First-principles data

| compound | system | method | remark | W 4f7/2 binding energy (referenced to the Fermi level, calibrated to one measured line) [eV] | W 4f7/2 binding energy shift relative to the substrate peak [eV] |
|---|---|---|---|---|---|
| adsorbate-free W(110) | surface W atom (bonded to 10 W, and to O of the adsorbate; level with the adsorbate-free surface's top heavy atom; one of 2 alike) beside reacted N2O (split into N2 (on W) and O (on W)), areal coverage of 0.88 per square nanometer | RPBE ΔSCF on r²SCAN+rVV10 geometries | its lab check passed, but had no case like this; other products may be lower | 31.29 | -0.10 |